Calculated properties

* CoV3 (No. 223), under uniaxial strain of +1% in the [110] direction: DFT-HSE06 volume 12.1 Å³ per atom